DFT results

Cd$_5$Be$_2$STe$_6$ [Cm, no. 8] by DFT-r2SCAN => mean electron effective mass 0.14 m_e